Computed values

DFT-r2SCAN predicts that tetragonal Ti2ZrHfSb2 in #107 has a shear modulus μ of 46 GPa and a Young's modulus E of 123 GPa. DFT-r2SCAN predicts that rhombohedral Cd8Ho3 in #166 has a shear modulus μ of 32 GPa and a Young's modulus E of 83 GPa.